Task: estimate the DFT-PBEsol result for CoFe [Pm-3m] (sheared along [001] on (110), cell otherwise free to relax).
Answer: strain along the plane normal under 1.4% shear 0.0 %, strain along the plane normal under 3.5% shear 0.2 %, strain along the plane normal under 7% shear 0.9 %, strain along the plane normal under 10.5% shear 2.0 %, strain along the plane normal under 14% shear 3.3 % and strain along the plane normal under 17.5% shear 4.8 %

Q: What does DFT (r2SCAN) give for Si3N4 [P31c] (α-Si3N4-type, (11-20)[0001] shear, other stresses relaxed) (remark: the indices depend on the axes' setting, which may be turned 180° about c from the usual one)?
A: The strain along the plane normal under 1.4% shear is -0.1 %, the strain along the plane normal under 3.5% shear is -0.2 %, the strain along the plane normal under 7% shear is -0.3 %, the strain along the plane normal under 10.5% shear is -0.4 %, the strain along the plane normal under 14% shear is -0.4 % and the strain along the plane normal under 17.5% shear is -0.3 %.

Task: estimate the DFT (r2SCAN) result for NiAl [Pm-3m] ([001] shear on (110) at fixed hydrostatic p = 4 GPa, other σij relaxed, σ and ε taken with respect to the unsheared state at p).
Answer: strain along the plane normal under 1.4% shear 0.0 %, strain along the plane normal under 3.5% shear 0.2 %, strain along the plane normal under 7% shear 0.9 %, strain along the plane normal under 10.5% shear 1.9 %, strain along the plane normal under 14% shear 3.2 % and strain along the plane normal under 17.5% shear 4.7 %

Q: What does DFT (r2SCAN) give for Ru [Fm-3m] (in shear on (110) along [1-10], other stresses relaxed) (remark: past the first instability in r2SCAN)?
A: The strain along the plane normal under 29.8% shear is -0.6 % and the strain along the plane normal under 31.5% shear is -1.8 %.

Q: What does DFT (r2SCAN) give for an ordered alloy with Cd substituting for 1 of 8 Ga atoms in GaAs [F-43m] (cell formula Ga7CdAs8, SG F-43m, charge 0, shear plane (111), shear direction [11-2], other σij = 0)?
A: The strain along the plane normal under 21% shear is -0.3 %, the strain along the plane normal under 24.5% shear is -0.5 %, the strain along the plane normal under 28% shear is -0.7 %, the strain along the plane normal under 31.5% shear is -0.9 %, the strain along the plane normal under 35% shear is -1.1 % and the strain along the plane normal under 38.5% shear is -1.3 %.

Task: estimate the DFT (r2SCAN) result for CuI [F-43m] (sheared along [11-2] on (111), cell otherwise free to relax).
Answer: strain along the plane normal under 1.4% shear 0.0 %, strain along the plane normal under 3.5% shear 0.0 %, strain along the plane normal under 7% shear 0.0 %, strain along the plane normal under 10.5% shear -0.1 %, strain along the plane normal under 14% shear -0.2 % and strain along the plane normal under 17.5% shear -0.4 %

Task: estimate the DFT (r2SCAN) result for MoP [P-6m2] (structure type WC, shear plane (0001), shear direction [1-100], other σij = 0).
Answer: strain along the plane normal under 1.4% shear 0.0 %, strain along the plane normal under 3.5% shear 0.1 %, strain along the plane normal under 7% shear 0.3 %, strain along the plane normal under 10.5% shear 0.6 %, strain along the plane normal under 14% shear 1.1 % and strain along the plane normal under 17.5% shear 1.5 %

Task: estimate the DFT (r2SCAN) result for AlP [F-43m] (sheared along [1-10] on (111), cell otherwise free to relax).
Answer: strain along the plane normal under 21% shear -0.1 %, strain along the plane normal under 24.5% shear -0.4 %, strain along the plane normal under 28% shear -0.7 %, strain along the plane normal under 31.5% shear -1.0 %, strain along the plane normal under 35% shear -1.4 % and strain along the plane normal under 38.5% shear -2.0 %

Task: estimate the DFT (r2SCAN) result for BN [P63mc] (B4 structure, fully relaxed (pure) shear in the (0001)[1-100] system).
Answer: strain along the plane normal under 21% shear 1.1 % and strain along the plane normal under 24.5% shear 1.4 %

Task: estimate the DFT (r2SCAN) result for AlSb [F-43m] (in shear on (111) along [1-10], other stresses relaxed).
Answer: strain along the plane normal under 21% shear 0.1 %, strain along the plane normal under 24.5% shear -0.1 %, strain along the plane normal under 28% shear -0.4 %, strain along the plane normal under 31.5% shear -0.9 % and strain along the plane normal under 35% shear -1.6 %